Compound  Space group  Case  Method  Result
MnIr₇  I4/mmm  v(Ir)⁰ (site 3 of 3), 32-atom supercell  DFT (PBEsol)  mean density of states in a window of roughly ±0.4 eV centred on EF 0.956 states/eV per atom; net magnetic moment of the simulation cell (spin only) 0.000 μB; largest local spin magnetic moment μ_spin 2.947 μB
Rh5Si2Ge  Pbam  -  r2SCAN meta-GGA  mean density of states in a window of roughly ±0.4 eV centred on EF 0.463 states/eV per atom; excess enthalpy over a mechanical mixture of Pbam Rh₅Si₃ and Pbam Rh₅Ge₃ 21.73 meV/atom
A15 Nb₃In  -  Bi(Nb), 1/24 substitution  DFT (PBEsol)  mean density of states in a window of roughly ±0.4 eV centred on EF 1.053 states/eV per atom
Ca₂RhIn₈  P4/mmm  v(In)⁰ (site 2 of 3), 33-atom supercell  DFT (PBEsol)  mean density of states in a window of roughly ±0.4 eV centred on EF 0.434 states/eV per atom
ZrV₄W  F4̄3m  neutral vanadium-on-zirconium antisite defect, 24-atom supercell  HSE06 hybrid DFT  mean density of states in a window of roughly ±0.4 eV centred on EF 0.802 states/eV per atom
MoSi₂  Pnma  -  DFT (PBEsol)  mean density of states in a window of roughly ±0.4 eV centred on EF 0.111 states/eV per atom
Sr3Pt7Au2  C2/m  Ag substituting for Au, 1 in 6  BEEF-vdW  mean density of states in a window of roughly ±0.4 eV centred on EF 0.508 states/eV per atom
Mn3Fe6Pt2Pd  Pmm2  -  DFT (PBEsol)  mean density of states in a window of roughly ±0.4 eV centred on EF 0.997 states/eV per atom; near-EF spin polarization 0.66 %; largest local spin magnetic moment μ_spin 3.248 μB
Ag₅CuAl₄  Pm  -  HSE06 hybrid DFT  mean density of states in a window of roughly ±0.4 eV centred on EF 0.231 states/eV per atom
RbIn₄  I4/mmm  v(In)⁰ (4-fold site), 25-atom supercell  r2SCAN meta-GGA  mean density of states in a window of roughly ±0.4 eV centred on EF 0.371 states/eV per atom
La₂AuCu₂  P4/mbm  v(Cu)⁰, 30-atom supercell  HSE03  mean density of states in a window of roughly ±0.4 eV centred on EF 0.701 states/eV per atom
Hf₅C₄N  C2/m  -  SCAN+rVV10  mean density of states in a window of roughly ±0.4 eV centred on EF 0.142 states/eV per atom